Simulation summary

CCuKSi (space group P4mm, No. 99) by v2-sregTM => electron effective mass 0.40 m_e
MgZr<sub>2</sub> (space group C2/m, No. 12), (10-11) face, film 10.9 angstroms in thickness by DFT-LDA => density of states within about 0.2 eV of the Fermi level 1.019 states/eV per atom
Ba<sub>2</sub>BiCa<sub>2</sub>SSb (space group I4mm, No. 107), (100) face, film 13.0 angstroms in thickness by rev-vdW-DF2 => calculated band gap 0.00 eV
Pd2AgSb (space group Fm-3m), (110) surface, 9.1 Å film by AM05 (remark: doubtful: it includes the strain energy of another functional's geometry) => surface energy 0.99 J/m2